crystal & symmetry & case & theory & remark & result \\
\hline
Sn$_{3}$AlV$_{4}$Ta$_{4}$ & #10 & - & DFT-PBEsol & - & formation energy from the elements 0.0 eV atom⁻¹ \\
Lu$_{3}$As$_{2}$S & #164 & - & DFT-PBEsol & - & basal-plane ρλ 19.00 10⁻¹⁶ Ω m²; ρ$_{0}$ × λ (∥ c) 24.64 10⁻¹⁶ Ω m²; ν (Hill average) 0.220; longitudinal wave velocity of the polycrystalline aggregate 4.351 km s⁻¹; transverse acoustic velocity v$_{T}$ in polycrystalline form 2.608 km s⁻¹; Debye temperature (elastic) 311.4 K \\
BeGePAs & I212121 & - & PET-OMAD-S (machine-learned potential) & without LO-TO splitting & highest-frequency Γ mode without LO–TO splitting 579 1/cm \\
NbAg$_{3}$S$_{2}$TeSe & #8 & - & PET-OMat-S (machine-learned potential) & - & K$_{0}$ 22 GPa \\
ordered Sc$_{0.75}$In$_{0.25}$N & #221 & -3% uniaxial strain along [111] & PBEsol on HSE06 bands with spin–orbit coupling & - & isotropically averaged electron mobility μ$_{e}$ at 300 K 372.0 cm2/V·s; μ$_{n}$ (∥ stress, 300 K) 378.9 cm2/V·s; average electron mobility perpendicular to the stress at 300 K 368.6 cm2/V·s; directionally averaged hole mobility at 300 K 235.1 cm2/V·s; longitudinal hole mobility μ$_{h}$ (along the stress, T = 300 K) 223.9 cm2/V·s; average μ$_{h}$ normal to the stress axis at 300 K 240.7 cm2/V·s \\
CoRuMgSi & #216 & - & SevenNet-0 (machine-learned potential) & - & longitudinal wave velocity of the polycrystalline aggregate 6.145 km s⁻¹; transverse acoustic velocity v$_{T}$ in polycrystalline form 2.687 km s⁻¹; Debye temperature (elastic) 387.2 K \\
Pd$_{3}$Mg$_{2}$Sb & #164 & +2.4% biaxial strain in the (0001) plane, other dimensions held & OFR2 & - & density of electronic states g(E) within roughly 0.2 eV on either side of the Fermi level 0.353 states/eV per atom; mean in-plane stress σ$_{∥}$ (positive = tensile) 5.682 GPa \\
AlBiO$_{2}$S & #99 & - & LAK & - & theoretical direct band gap 3.892 eV \\